Simulation summary

* CdMg4ZnO6 (space group Cm): DFT-PBEsol (remark: doubtful) hole conductivity effective mass (directional harmonic mean) 2.327 m_0
* rhombohedral Cd<sub>3</sub>HgZnS<sub>5</sub> (space group R3m, rhombohedral): r2SCAN+D3(BJ)-ATM hole conductivity effective mass (directional harmonic mean) 0.356 m_0
* cubic Ca<sub>6</sub>SnSiNF (space group F-43m, cubic): DFT (r2SCAN) hole conductivity effective mass (directional harmonic mean) 0.104 m_0, median energy of optical excitations 2.441 eV
* tetragonal Cd<sub>5</sub>SSe<sub>4</sub> (space group I-4m2, tetragonal): DFT (r2SCAN) hole conductivity effective mass (directional harmonic mean) 0.274 m_0
* trigonal Li<sub>2</sub>ReBr<sub>6</sub> (space group P-31m, trigonal): DFT-PBEsol (remark: not the ground state; doubtful) hole conductivity effective mass (directional harmonic mean) 1.446 m_0
* monoclinic In<sub>3</sub>Ga<sub>2</sub>As<sub>5</sub> (space group C2, monoclinic): r2SCAN+D3(BJ) hole conductivity effective mass (directional harmonic mean) 0.088 m_0
* CaH₄Pt (space group #71): GLLB-SC hole conductivity effective mass (directional harmonic mean) 0.779 m_0
* BaSrSbI (space group R3m): MS1 hole conductivity effective mass (directional harmonic mean) 0.710 m_0
* triclinic Ca<sub>2</sub>AlGaO<sub>5</sub> (space group P1, triclinic): DFT-PBEsol (remark: doubtful) hole conductivity effective mass (directional harmonic mean) 1.301 m_0
* triclinic NbSeSI<sub>2</sub> (space group P-1, triclinic), ultrathin sheet, 2-layer-thick film: rVV10 hole conductivity effective mass (directional harmonic mean) 1.511 m_0
* monoclinic Na<sub>4</sub>Lu<sub>4</sub>Se<sub>5</sub>S<sub>3</sub> (space group Cm, monoclinic): N12 hole conductivity effective mass (directional harmonic mean) 0.444 m_0
* PbInGaO4 (space group Imma): DFT-PBEsol hole conductivity effective mass (directional harmonic mean) 0.848 m_0
* monoclinic MnS<sub>6</sub>F<sub>2</sub> (space group C2/m, monoclinic): r2SCAN+D3(BJ) (remark: not the ground state; doubtful) hole conductivity effective mass (directional harmonic mean) 3.187 m_0
* orthorhombic AgHgSCl (space group Pmma, orthorhombic): DFT (r2SCAN) hole conductivity effective mass (directional harmonic mean) 1.528 m_0
* Al3InO6 (space group Cm): DFT-PBEsol hole conductivity effective mass (directional harmonic mean) 2.850 m_0, mixing energy relative to In<sub>2</sub>O<sub>3</sub> and Al<sub>2</sub>O<sub>3</sub> in the C2/m structure 41.82 meV per atom
* monoclinic ZrNbNO<sub>3</sub> (space group P2<sub>1</sub>, monoclinic): WC hole conductivity effective mass (directional harmonic mean) 1.609 m_0
* tetragonal germanium disulphide (space group P4<sub>2</sub>/nmc, tetragonal): rev-vdW-DF2 hole conductivity effective mass (directional harmonic mean) 1.023 m_0, Hill-averaged shear modulus G<sub>H</sub> 18.31 GPa, modulus of elasticity (Hill average) 46.25 GPa, elastic stiffness constant C<sub>11</sub> 139.8 GPa, elastic stiffness constant C<sub>12</sub> -0.77 GPa, elastic stiffness constant C<sub>13</sub> 13.98 GPa [expt.: GeS2 (amorphous): shear modulus = 8.9 GPa, Young's modulus = 20 GPa]
* monoclinic Ga<sub>4</sub>TeSe<sub>2</sub>S (space group Pm, monoclinic): HLE17 hole conductivity effective mass (directional harmonic mean) 0.427 m_0
* tetragonal Li<sub>2</sub>TlI<sub>2</sub>Cl (space group I-42m, tetragonal): hybrid DFT (HSE06) (remark: doubtful) hole conductivity effective mass (directional harmonic mean) 1.693 m_0
* Pb3S2Te (space group C2/c): r2SCAN-L (remark: doubtful) hole conductivity effective mass (directional harmonic mean) 0.172 m_0
* hexagonal ScInS<sub>2</sub> (space group P6<sub>3</sub>/mmc, hexagonal): AM05 hole conductivity effective mass (directional harmonic mean) 0.290 m_0
* orthorhombic Fr<sub>2</sub>Ni<sub>3</sub>Te<sub>4</sub> (space group Fmmm, orthorhombic): BEEF-vdW hole conductivity effective mass (directional harmonic mean) 0.888 m_0
* monoclinic Al<sub>2</sub>GaS<sub>3</sub> (space group C2/m, monoclinic): TASK hole conductivity effective mass (directional harmonic mean) 1.570 m_0
* RaPtBr6 (space group R-3m): DFT (r2SCAN) hole conductivity effective mass (directional harmonic mean) 1.313 m_0
* orthorhombic GaB<sub>4</sub>As<sub>5</sub> (space group Imm2, orthorhombic): DFT (r2SCAN) (remark: doubtful) hole conductivity effective mass (directional harmonic mean) 0.241 m_0
* monoclinic Ga<sub>6</sub>Al<sub>2</sub>P<sub>4</sub>SbAs<sub>3</sub> (space group Cm, monoclinic): DFT (r2SCAN) hole conductivity effective mass (directional harmonic mean) 0.217 m_0, mixing energy relative to Ga<sub>3</sub>AlP<sub>2</sub>Sb<sub>2</sub> and Ga<sub>3</sub>AlP<sub>2</sub>As<sub>2</sub> in the Pm structure 12.64 meV per atom
* rhombohedral Ge<sub>2</sub>O<sub>3</sub> (space group R-3, rhombohedral): DFT-PBEsol hole conductivity effective mass (directional harmonic mean) 0.708 m_0
* rhombohedral La<sub>2</sub>PbSnO<sub>6</sub> (space group R3, rhombohedral): mBJ hole conductivity effective mass (directional harmonic mean) 2.219 m_0
* tetragonal zirconium orthogermanate (space group P4/nbm, tetragonal): DFT (r2SCAN) (remark: doubtful) hole conductivity effective mass (directional harmonic mean) 2.147 m_0
* monoclinic CuInSeS (space group Cc, monoclinic): hybrid DFT (HSE06) hole conductivity effective mass (directional harmonic mean) 0.430 m_0, mixing energy relative to CuInSe<sub>2</sub> and CuInS<sub>2</sub> in the I-42d structure 3.237 meV per atom
* Be6CdHgS8 (space group F-43m): DFT-PBEsol hole conductivity effective mass (directional harmonic mean) 0.527 m_0, mixing energy relative to Be<sub>3</sub>HgS<sub>4</sub> and Be<sub>3</sub>CdS<sub>4</sub> in the P-43m structure 0.042 meV per atom
* Na2LiCa6N3Se3 (space group C2/m): DFT (r2SCAN) hole conductivity effective mass (directional harmonic mean) 0.492 m_0, mixing energy relative to LiCa<sub>2</sub>NSe and NaCa<sub>2</sub>NSe in the P4/mmm structure -2.149 meV per atom